Q: What does r2SCAN meta-GGA give for Ho$_{2}$NiGe$_{6}$ (holmium nickel germanide) in No. 64 (NM calculation)?
A: The formation energy is -0.59 eV/atom.

Q: What does r2SCAN meta-GGA give for V$_{2}$BiSbO$_{8}$ in No. 5?
A: The formation energy is -2.06 eV/atom.

As measured, TiFeO3 (R-3) has a formation enthalpy of -1232 kJ/mol (ilmenite, 298 K).
Q: What does r2SCAN meta-GGA give for ilmenite TiFeO$_{3}$ in No. 148?
A: The formation energy is -2.54 eV/atom.

Q: What does r2SCAN meta-GGA give for Nb$_{2}$AlB$_{6}$ (niobium aluminum boride) in No. 191?
A: The formation energy is -0.52 eV/atom.